## MgSnSi2O6 in C2/c, (001) surface, 10.3 Å film
HISS results
conduction band minimum below the vacuum level: 2.41 eV

## VMo5Ge2 in P-4m2, neutral O interstitial, 32-atom cell, from the pure elements
HSE results
remark: doubtful: it includes the strain energy of another functional's geometry
defect formation enthalpy ΔHf: 1.03 eV

## monoclinic HfMo3S4Te2Se2 in #8
MS1 results
DOS within ~0.4 eV of EF: 0.377 states/eV per atom

## 1T-SiTe2, Al_Si, 11.1% Al
HSE06+D3(BJ) results
remark: doubtful
DOS within ~0.4 eV of EF: 0.285 states/eV per atom